crystal	symmetry	theory	formation enthalpy [eV atom⁻¹]
lithium strontium phosphide (Li2Sr3P2)	No. 166	BEEF-vdW	-0.8
cesium thorium arsenide (CsTh3As4)	No. 166	r²SCAN	-1.4